Computed values

BaBiGePt₂ (P2₁/m, monoclinic)
functional: r²SCAN
worst-axis ρ0λ: 45.8 ×10⁻¹⁶ Ω m²

Pd-Au-In compound Pd₂AuIn (Pmma, orthorhombic)
functional: r²SCAN
bare plasma frequency ωpl: 5.54 eV
root mean square (RMS) electron velocity on the Fermi surface: 8.70 ×10⁵ m/s
electrical resistivity times electron MFP: 14.7 ×10⁻¹⁶ Ω m²
minimum plasma frequency: 4.75 eV
maximum plasma energy ħω_p: 6.70 eV
ρ × λ (best axis): 10.6 ×10⁻¹⁶ Ω m²